monoclinic NaFeTiS3 [P21/m, No. 11]
functional: r²SCAN
largest sphere-integrated spin magnetic moment: 2.80 μ_B